Computed values

ZrO₂ in Pca2₁, polar orthorhombic structure, axes b < c < a, in tension along [010], other stresses relaxed / r2SCAN / transverse strain along [100] at 13.8% tensile strain: -4.1 % / transverse strain along [100] at 15% tensile strain: -4.5 % / transverse strain along [100] at 16.2% tensile strain: -4.8 % / transverse strain along [100] at 17.5% tensile strain: -4.9 %